| Crystal | Symmetry | System | Theory | Result | experimental value |
|---|---|---|---|---|---|
| NiGa2GeO6 | C2/c | - | HSE06 | size of the largest magnetic moment inside any nickel atomic sphere 1.71 Bohr magnetons | - |
| SrCo2(PO4)2 | P-1 | - | r2SCAN+U shifted to the HSE06 gap | long-wavelength refractive index 1.72; high-frequency dielectric constant 2.96; real refractive index (589 nm) 1.74; long-wavelength refractive-index anisotropy 0.033; 589 nm birefringence 0.036; Abbe's number 57 | - |
| ordered KIn0.5Ga0.5F3 | R-3 | - | r2SCAN | electron DOS mass mde 1.1 m_0; effective DOS Nc (T = 300 K) 2.9e+19 cm⁻³; ΔE to next CB 1.64 eV; mh 2.9 m_0; m*_DOS,h 10 m_0; effective valence band density of states (300 K) 8.4e+20 cm⁻³ | - |
| Ca5Pd2In | I4/mcm | - | r2SCAN | unscreened Drude ħω_p 2.15 eV; lowest bare plasma energy over all polarisations 2.05 eV; lowest-energy plasmon 9.80 eV; −ε1/ε2 at 633 nm 0.75; solar absorptance of an opaque sample 38 %; light transmittance τv of a 10 nm layer 39 % | - |
| KRuP | P4/nmm | - | r2SCAN+rVV10 | λ_dip (reflectance) 720 nm; reflectivity at the dip 25 % | - |
| Ta2Mn3Ir | R-3m | - | r2SCAN | largest magnetic moment from the spin density integrated over an atomic sphere 2.94 Bohr magnetons | - |
| Ag2CuPuO6 | C2/m | - | r2SCAN | heat of formation -1.24 eV per atom | - |
| Fe7GaAl4 | P-3m1 | - | r2SCAN | magnetic moment per atom 1.39 μB per atom | - |
| U3Bi4 | I-43d | - | r2SCAN+rVV10 | volume per atom 30.3 A^3/atom | - |
| Fe4Pt5Al | P4/mmm | - | r2SCAN | unscreened Drude ħω_p 5.91 eV; lowest bare plasma energy over all polarisations 5.54 eV; lowest-energy plasmon 22.21 eV; solar absorptance of an opaque sample 38 %; light transmittance τv of a 10 nm layer 18 %; hyperbolic window width 0.00 eV | - |
| C15H19CuN3O2 | P-1 | - | r2SCAN+rVV10 | Vzz(Cu) -0.53 ×10²¹ V/m²; EFG asymmetry parameter η at the Cu site 0.41; magnitude of CQ(Cu) 2.84 MHz; highest ν_NQR(Cu) 1.46 MHz | - |
| NbRhGa | P63/mmc | - | r2SCAN | interband part of Im ε(ω) at a photon energy of 0.5 eV 22; interband part of Im ε(ω) at a photon energy of 0.75 eV 17; interband part of Im ε(ω) at a photon energy of 1 eV 33; interband part of Im ε(ω) at a photon energy of 1.25 eV 58; interband part of Im ε(ω) at a photon energy of 1.5 eV 46; interband part of Im ε(ω) at a photon energy of 2 eV 25 | - |
| ZnBeSe2 | R3m | - | r2SCAN | me* 0.35 m_0 | - |
| LaZn2Ga2 | I4/mmm | - | r2SCAN | absorption cross section per unit volume of a small sphere in water from 400 to 700 nm 12 μm²/μm³; absorption cross section per unit volume of a small sphere in water from 700 to 1350 nm 5.4 μm²/μm³ | - |
| Y3NiRh2 | P4/mmm | - | r2SCAN | Re(ε) at 633 nm -4.0; imaginary part of the dielectric constant at a wavelength of 633 nm 9.3 | - |
| Na3In3IrO8 | R-3m | - | HSE06 | size of the largest magnetic moment inside any iridium atomic sphere 0.55 Bohr magnetons | - |
| BiNiUO6 | P-3 | - | r2SCAN+U | antiferromagnetic transition temperature 14 K; MFA critical temperature Tc 22 K; Curie–Weiss θ -2.1 K; total magnon bandwidth W_mag 6.9 meV; fastest spin-wave speed 1.9 km/s; minimum magnon velocity v_min 1.1 km/s | - |
| BaAu6Ga | R-3m | - | r2SCAN | occupation n_4p per Ga atom 2.5; occupied Ga 4p band centre relative to EF -3.83 eV | - |
| La2PdZn4Ge3 | P-4m2 | - | r2SCAN | reflectance at 450 nm 53 %; reflectance at 550 nm 55 %; reflectance at 633 nm 55 %; reflectance at 650 nm 54 % | - |
| MoGa2 | Cmcm | - | r2SCAN | Bader volume averaged over Mo sites 16.5 Å³; Bader volume averaged over Ga sites 14.4 Å³ | - |
| Rb3Al2Bi3 | Cmcm | - | r2SCAN+rVV10 | electron DOS mass mde 0.97 m_0; effective DOS Nc (T = 300 K) 2.4e+19 cm⁻³; ΔE to next CB 0.61 eV; mh 0.52 m_0; m*_DOS,h 0.68 m_0; effective valence band density of states (300 K) 1.4e+19 cm⁻³ | - |
| NbCoRuZn | F-43m | - | r2SCAN | occupation n_4d per Nb atom 4.3; occupied Nb 4d band centre relative to EF -2.95 eV; occupation n_3d per Co atom 7.9; occupied Co 3d band centre relative to EF -1.92 eV; occupation n_4d per Ru atom 7.5; occupied Ru 4d band centre relative to EF -2.55 eV | - |
| Sc3CoAl3Si2 | P-62m | - | r2SCAN | Bader volume averaged over Sc sites 11.2 Å³; Bader volume averaged over Co sites 27.4 Å³; Bader volume averaged over Al sites 9.8 Å³; Bader volume averaged over Si sites 28.6 Å³ | - |
| Zr2Rh3Cu4 | C2/m | - | r2SCAN | Bader volume averaged over Zr sites 12.4 Å³; Bader volume averaged over Rh sites 17.6 Å³; Bader volume averaged over Cu sites 13.0 Å³ | - |
| AgPdSbTe3 | Pnma | 121Sb Mössbauer spectrum | r2SCAN+rVV10 | isomer shift (IS) at the Sb site relative to InSb -4.25 mm/s; Sb Mössbauer quadrupole coupling constant e²qQ -1.60 mm/s; Vzz(Sb) 3.65 ×10²¹ V/m²; EFG asymmetry parameter η at the Sb site 0.18 | - |
| Rb6CaO4 | P63mc | - | r2SCAN | calculated smallest valence-to-conduction band separation at the same k-point 2.03 eV | - |
| C2H10Cl4CuN2 | P21/c | - | r2SCAN+rVV10 | hole mass parallel to the c-axis 1.1 m_0; hole mass along the b-axis 1.1 m_0 | - |
| Nd6PuO12 | R-3 | - | r2SCAN | total mag. moment w/o 4f contribution 2 μB per formula unit; magnetization μ₀M without 4f moments 0.078 T | - |
| Co2MnSn | P4/mmm | - | r2SCAN | magnetic moment per atom 1.28 μB per atom | Co2MnSn (Fm-3m): saturation moment per atom = 1.27 μB |
| Ag2ZnSiO4 | Pc | - | r2SCAN | Bader volume averaged over Ag sites 18.7 Å³; Bader volume averaged over Zn sites 10.1 Å³; Bader volume averaged over Si sites 2.8 Å³; Bader volume averaged over O sites 13.4 Å³ | - |
| Fe5Pt6Ga | Immm | - | r2SCAN | ωp 5.23 eV; root-mean-square Fermi velocity 5.64 ×10⁵ m/s; figure of merit ρ0λ 14.2 ×10⁻¹⁶ Ω m²; lowest plasma frequency ωp 4.84 eV; plasma frequency along the direction where it is highest 5.81 eV; product of resistivity and electron mean free path along the most favourable axis 12.8 ×10⁻¹⁶ Ω m² | - |
| HfTa2Cr8Al | P3m1 | - | r2SCAN | perceptual lightness L* 82; CIE a* 0.00; CIELAB b* (+ yellow, − blue) 0.00; chroma C* 0.00 | - |